DFT results

Formula  Symmetry  System  Method  Remark  Result
Co at the (11-24)[1-100] symmetric tilt grain boundary in hcp Ru  -  one solute atom per 0.65 nm²  DFT (PBEsol)  only its sign in r2SCAN was checked against measurements  Rice-Wang change in the work of separation per solute atom (negative if embrittling) (solute at its most stable site on either fracture surface) -0.23 eV
gas-phase reaction Zn(OtBu)2 → Zn(OH)(OtBu) + Me2C=CH2  -  -  PBE0-D3(BJ)  not checked against measurements  activation enthalpy at 298 K (one step) 241.0 kJ/mol; activation entropy at 298 K and 1 bar (one step) 18 J/(mol K)
fragmentation pathway [AlH2(OH2)]⁺ → AlH(OH2) + [H]⁺ (gas phase)  -  -  ωB97M-V//ωB97X-D3(BJ)  not checked against measurements; a structure keeps a stray imaginary mode  dissociation energy at 0 K 10.15 eV
W5Si3 (pentatungsten trisilicide)  I4/mcm  interstitial tungsten (W(i))  RPBE  not checked against measurements; its lowest form is W on Si's site plus Si interstitial  effective formation energy (stoichiometric crystal at 300 °C) 4.72 eV; binding energy (positive if they attract) (W on Si's site and Si interstitial) 0.72 eV
adsorbed CCHCO on Cu(111)  -  -  rev-vdW-DF2  -  net Bader charge on the adsorbate -0.40 e; work function change on adsorption (one adsorbate per 0.9 nm²) -0.54 eV; highest harmonic wavenumber of the adsorbate 3027 cm-1
rocksalt-structured ZnO with substitutional Cd at a cation fraction of 8.33%  -  stress-free, one quasi-random Zn44Cd4O48 cell  DFT (r2SCAN)  not checked against measurements  lattice constant a 4.309 Å
single Ni adatom on α-cristobalite SiO2(101) with 4.9 F per nm²  -  unreacted with the surface  r²SCAN+rVV10  this method missed its lab check; an atom lies within the surface  binding energy against the free atom (positive if bound) 0.84 eV
reaction TiBr* + H* → Ti* + HBr* on Si-terminated C49-TiSi2(021) (axes a < c < b)  -  -  harmonic transition-state theory on rev-vdW-DF2  this method missed its lab check on barriers; only an estimate, as no saddle converged  log10 of the forward rate constant in s⁻¹ (200 °C, per site at unit coverages) -12.6; log10 of the forward rate constant in s⁻¹ (300 °C, per site at unit coverages) -8.1; log10 of the forward rate constant in s⁻¹ (400 °C, per site at unit coverages) -4.9; log10 of the backward rate constant in s⁻¹ (300 °C, per site at unit coverages) 11.9